Calculated properties

amorphous HfO2 with 6.7 OH per nm², reaction Mo(cht)(CO)3 → Mo(cht)(CO)2* + CO (Mo(cht)(CO)3 = tricarbonyl(cycloheptatriene)molybdenum), 1.19 nm² cell, gas at 10 Pa
functional: transition-state theory on HSE06-D3(BJ)//r2SCAN+rVV10
remark: r2SCAN+rVV10 missed its lab check on sticking probabilities; one patch of a glass that a learned potential made; the saddle may be that of another motion
log₁₀ of the net reaction rate per surface site (s⁻¹) at 150 °C, side reactions ignored: -6.8
log₁₀ of the net reaction rate per surface site (s⁻¹) at 250 °C, side reactions ignored: -5.0
log₁₀ of the net reaction rate per surface site (s⁻¹) at 350 °C, side reactions ignored: -4.6
log₁₀ of the net reaction rate per surface site (s⁻¹) at 450 °C, side reactions ignored: -4.3

clean ruthenium (0001) surface, reaction Ru(tmm)(CO)3 → Ru(tmm)(CO)3* (between the inhibitors; Ru(tmm)(CO)3 = tricarbonyl(trimethylenemethane)ruthenium) at a full inhibitor layer of (tert-butyl)(dimethylamino)dimethylsilane (bound by SiMe2(tBu)(NMe2) → SiC8H20N* + ½ H2; 1.9 per nm²), lateral cell area 1.57 nm², under 10 Pa of gas
functional: transition-state theory on r2SCAN+rVV10
remark: not checked against measurements; from a constrained structure, not a true saddle; the inhibitors move aside, over an unknown barrier; the top may be a constrained point on the way into the layer; with estimated vibrations
log₁₀ of the net reaction rate per surface site (s⁻¹) at 150 °C, side reactions ignored: -12.6
log₁₀ of the net reaction rate per surface site (s⁻¹) at 250 °C, side reactions ignored: -10.5
log₁₀ of the net reaction rate per surface site (s⁻¹) at 350 °C, side reactions ignored: -9.1

amorphous SiO2 surface bearing 4.1 OH groups per nm², reaction O-[C3H9Si]* + Cu(hfac)2 → O-Cu(hfac)* + [C3H9Si]hfac (Cu(hfac)2 = bis(hexafluoroacetylacetonato)copper) at a full inhibitor layer of (dimethylamino)trimethylsilane (bound by SiMe3(NMe2) + H* → SiC3H9* + C2H7N; 2.8 per nm²), lateral cell area 1.45 nm², under 10 Pa of gas
functional: transition-state theory on r2SCAN+rVV10
remark: not checked against measurements; crowded by its periodic images; one patch of a glass that a learned potential made; the slab has a lower form; with estimated vibrations
log₁₀ of the net reaction rate per surface site (s⁻¹) at 150 °C, side reactions ignored: -23.5
log₁₀ of the net reaction rate per surface site (s⁻¹) at 250 °C, side reactions ignored: -19.6
log₁₀ of the net reaction rate per surface site (s⁻¹) at 350 °C, side reactions ignored: -16.9

amorphous Si3N4 with 4.3 NH2 and 4.3 NH per nm², carrying the product of N-H* + Ru(acac)2(CO)2 → N-Ru(acac)(CO)2* + Hacac, reaction Ru(acac)(CO)2* + H2 → RuH(CO)2* + Hacac, lateral cell area 2.33 nm², under 10 Pa of gas
functional: transition-state theory on ωB97M-V//r2SCAN+rVV10
remark: not checked against measurements; its edge-sharing tetrahedra may be unusually reactive; one patch of a glass that a learned potential made; the precursor's own reaction is doubtful; the slab has a lower form
log₁₀ of the net reaction rate per surface site (s⁻¹) at 150 °C, side reactions ignored: -5.8
log₁₀ of the net reaction rate per surface site (s⁻¹) at 250 °C, side reactions ignored: -4.3
log₁₀ of the net reaction rate per surface site (s⁻¹) at 350 °C, side reactions ignored: -3.2
log₁₀ of the net reaction rate per surface site (s⁻¹) at 450 °C, side reactions ignored: -2.5

a-MoO3 with 4.1 OH/nm² (Mo native oxide model), reaction [C5H4N]H* + HfCl4 → [C5H4N]HfCl3* + HCl at a full inhibitor layer of pyridine (bound by pyridine → C5H4N* + H*; 2.0 per nm²), lateral cell area 1.46 nm², under 10 Pa of gas
functional: transition-state theory on optB88-vdW//r2SCAN+rVV10
remark: not checked against measurements; a structure isn't fully relaxed; from a constrained structure, not a true saddle; its electronic state is in doubt; one patch of a glass that a learned potential made; with estimated vibrations
log₁₀ of the net reaction rate per surface site (s⁻¹) at 150 °C, side reactions ignored: -10.8
log₁₀ of the net reaction rate per surface site (s⁻¹) at 250 °C, side reactions ignored: -6.1
log₁₀ of the net reaction rate per surface site (s⁻¹) at 350 °C, side reactions ignored: -2.9

clean copper (111) surface, reaction Ru(PhEt)(Et-chd) → Ru(PhEt)* + Et-chd* (Ru(PhEt)(Et-chd) = (1-ethyl-1,4-cyclohexadiene)(ethylbenzene)ruthenium) at a full inhibitor layer of acetylacetone (enol) (bound by Hacac → C5H7O2* + ½ H2; 2.7 per nm²), less one molecule per cell,, lateral cell area 1.48 nm², under 10 Pa of gas
functional: transition-state theory on rev-vdW-DF2//r2SCAN+rVV10
remark: not checked against measurements; a by-product's leaving isn't counted; a spectator ligand has slipped on or left its metal; from a constrained structure, not a true saddle; the inhibitors move aside, over an unknown barrier; the product can fall back, so it assumes a further step that takes 1 s; the top may be a constrained point on the way into the layer; with estimated vibrations
log₁₀ of the net reaction rate per surface site (s⁻¹) at 150 °C, side reactions ignored: -18.3
log₁₀ of the net reaction rate per surface site (s⁻¹) at 250 °C, side reactions ignored: -17.1
log₁₀ of the net reaction rate per surface site (s⁻¹) at 350 °C, side reactions ignored: -16.4

hydroxylated monoclinic ZrO2(-111), with 4.5 bridging OH per nm², carrying the product of O-H* + Ru(cymene)(chd) → O-Ru(cymene)(chd·H)*, reaction Ru(cymene)(chd·H)* + H2 → Ru(chd·H)(H2)* + cymene (with the co-reactant's H-H bond parted), lateral cell area 1.33 nm², under 10 Pa of gas
functional: transition-state theory on ωB97M-V//r2SCAN+rVV10
remark: not checked against measurements; a higher saddle may lie on the way; a lower path may exist; the adsorbed product is no minimum; the saddle covers only part of the step
log₁₀ of the net reaction rate per surface site (s⁻¹) at 150 °C, side reactions ignored: -14.7
log₁₀ of the net reaction rate per surface site (s⁻¹) at 250 °C, side reactions ignored: -10.2
log₁₀ of the net reaction rate per surface site (s⁻¹) at 350 °C, side reactions ignored: -7.2
log₁₀ of the net reaction rate per surface site (s⁻¹) at 450 °C, side reactions ignored: -5.0

clean rhodium (111) surface, reaction Ru(EtCp)2 → C14H17Ru* + H* (by C-H scission; Ru(EtCp)2 = bis(ethylcyclopentadienyl)ruthenium) at a full inhibitor layer of (dimethylamino)trimethylsilane (bound by SiMe3(NMe2) → SiC5H14N* + ½ H2; 2.0 per nm²), lateral cell area 0.99 nm², under 10 Pa of gas
functional: transition-state theory on optB88-vdW//r2SCAN+rVV10
remark: not checked against measurements; assumes that the H is carried off; crowded by its periodic images; its electronic state is in doubt; r2SCAN+rVV10's magnetism here may be an artefact; with estimated vibrations
log₁₀ of the net reaction rate per surface site (s⁻¹) at 150 °C, side reactions ignored: 0.9
log₁₀ of the net reaction rate per surface site (s⁻¹) at 250 °C, side reactions ignored: 0.8
log₁₀ of the net reaction rate per surface site (s⁻¹) at 350 °C, side reactions ignored: 0.5

bare TiN(100) surface, reaction [C6H5N]H* + WOCl4 → [C6H5N]WOCl3* + HCl at a full inhibitor layer of aniline (bound by aniline → C6H6N* + ½ H2; 4.5 per nm²), less one molecule per cell,, lateral cell area 1.78 nm², under 10 Pa of gas
functional: transition-state theory on optB88-vdW//r2SCAN+rVV10
remark: not checked against measurements; an upper limit; with estimated vibrations
log₁₀ of the net reaction rate per surface site (s⁻¹) at 250 °C, side reactions ignored: 4.1
log₁₀ of the net reaction rate per surface site (s⁻¹) at 400 °C, side reactions ignored: 4.0
log₁₀ of the net reaction rate per surface site (s⁻¹) at 550 °C, side reactions ignored: 4.0

amorphous Al2O3 with 7.2 F per nm², reaction F* + HfCl4 → Cl* + HfFCl3 at a full inhibitor layer of (dimethylamino)trimethylsilane (bound by SiMe3(NMe2) → SiMe3(NMe2)*; 0.9 per nm²), 1.11 nm² cell, gas at 10 Pa
functional: transition-state theory on ωB97M-V//r2SCAN+rVV10
remark: not checked against measurements; from a constrained structure, not a true saddle; one patch of a glass that a learned potential made; the slab has a lower form; with estimated vibrations
log₁₀ of the net reaction rate per surface site (s⁻¹) at 150 °C, side reactions ignored: 1.2
log₁₀ of the net reaction rate per surface site (s⁻¹) at 250 °C, side reactions ignored: 3.9
log₁₀ of the net reaction rate per surface site (s⁻¹) at 350 °C, side reactions ignored: 4.0

amorphous WO3 with 4.1 OH per nm² (a model of tungsten's native oxide), carrying the product of O-H* + Ru(cymene)(chd) → O-Ru(chd)(cymene·H)*, reaction Ru(chd)(cymene·H)* + H2 → Ru(cymene·H)(H2)* + chd, lateral cell area 1.46 nm², under 10 Pa of gas
functional: transition-state theory on HSE06-D3(BJ)//r2SCAN+rVV10
remark: not checked against measurements; a higher saddle may lie on the way; a lower path may exist; an unconfirmed saddle; from a constrained structure, not a true saddle; one patch of a glass that a learned potential made; with estimated vibrations
log₁₀ of the net reaction rate per surface site (s⁻¹) at 150 °C, side reactions ignored: -8.1
log₁₀ of the net reaction rate per surface site (s⁻¹) at 250 °C, side reactions ignored: -5.8
log₁₀ of the net reaction rate per surface site (s⁻¹) at 350 °C, side reactions ignored: -4.2
log₁₀ of the net reaction rate per surface site (s⁻¹) at 450 °C, side reactions ignored: -3.0

clean platinum (111) surface, reaction C4H7O* → C4H6O + H* at a full inhibitor layer of butanal (bound by butanal → C4H7O* + ½ H2; 5.4 per nm²), simulation cell cross-section 1.67 nm²
functional: transition-state theory on r2SCAN+rVV10
remark: this method missed its lab check on layers' densities and losses; other bonds change too; the loss may only thin the layer; the reference surface relaxed to a lower form
log₁₀ of the net reaction rate per surface site (s⁻¹) at 150 °C, side reactions ignored: -4.7
log₁₀ of the net reaction rate per surface site (s⁻¹) at 250 °C, side reactions ignored: -0.2
log₁₀ of the net reaction rate per surface site (s⁻¹) at 350 °C, side reactions ignored: 2.8
log₁₀ of the net reaction rate per surface site (s⁻¹) at 450 °C, side reactions ignored: 5.0

bare W(110), reaction W(CO)6 → W(CO)5* + CO* at a full inhibitor layer of aniline (bound by aniline → C6H6N* + ½ H2; 2.7 per nm²), less one molecule per cell,, 1.48 nm² cell, gas at 10 Pa
functional: transition-state theory on r2SCAN+rVV10
remark: not checked against measurements; from a constrained structure, not a true saddle; other bonds change too; the top may be a constrained point on the way into the layer; with estimated vibrations
log₁₀ of the net reaction rate per surface site (s⁻¹) at 150 °C, side reactions ignored: 3.7
log₁₀ of the net reaction rate per surface site (s⁻¹) at 250 °C, side reactions ignored: 3.0
log₁₀ of the net reaction rate per surface site (s⁻¹) at 350 °C, side reactions ignored: 2.4

dimerized Si(100)-(2×1) slab bearing one OH per dimer along one side of the row and one H per dimer along the other, reaction O-[C3H9Si]* + MoCl5 → O-MoCl4* + [C3H9Si]Cl at a full inhibitor layer of (dimethylamino)trimethylsilane (bound by SiMe3(NMe2) + H* → SiC3H9* + C2H7N; 3.4 per nm²), lateral cell area 1.18 nm², under 10 Pa of gas
functional: transition-state theory on rev-vdW-DF2//r2SCAN+rVV10
remark: not checked against measurements; an electron may have moved between the precursor and the surface; from a constrained structure, not a true saddle; the final products' energy is unknown; with estimated vibrations
log₁₀ of the net reaction rate per surface site (s⁻¹) at 250 °C, side reactions ignored: -38.8
log₁₀ of the net reaction rate per surface site (s⁻¹) at 400 °C, side reactions ignored: -30.2
log₁₀ of the net reaction rate per surface site (s⁻¹) at 550 °C, side reactions ignored: -24.7

clean molybdenum (110) surface, reaction MoO2Cl2 → MoOCl2* + O* at a full inhibitor layer of octylphosphonic acid (bound by OctPO3H2 → PC8H18O3* + ½ H2; 5.9 per nm²), lateral cell area 1.54 nm², under 10 Pa of gas
functional: transition-state theory on r2SCAN+rVV10
remark: not checked against measurements; a structure isn't fully relaxed; from a constrained structure, not a true saddle; the final products' energy is unknown; the inhibitors move aside, over an unknown barrier; with estimated vibrations
log₁₀ of the net reaction rate per surface site (s⁻¹) at 250 °C, side reactions ignored: -34.5
log₁₀ of the net reaction rate per surface site (s⁻¹) at 400 °C, side reactions ignored: -27.1
log₁₀ of the net reaction rate per surface site (s⁻¹) at 550 °C, side reactions ignored: -22.3

clean c-TaN(100), distorted, reaction C2H3O2* → CH3* + CO2 at a full inhibitor layer of acetic acid (bound by AcOH → C2H3O2* + ½ H2; 5.2 per nm²), simulation cell cross-section 1.54 nm²
functional: transition-state theory on rev-vdW-DF2//r2SCAN+rVV10
remark: r2SCAN+rVV10 missed its lab check on layers' densities and losses; a higher saddle may lie on the way; a structure isn't fully relaxed; faster ways of decomposing weren't searched; the ideal slab's distortion is peculiar to this cell; with estimated vibrations
log₁₀ of the net reaction rate per surface site (s⁻¹) at 150 °C, side reactions ignored: -17.9
log₁₀ of the net reaction rate per surface site (s⁻¹) at 250 °C, side reactions ignored: -11.9
log₁₀ of the net reaction rate per surface site (s⁻¹) at 350 °C, side reactions ignored: -7.8
log₁₀ of the net reaction rate per surface site (s⁻¹) at 450 °C, side reactions ignored: -4.8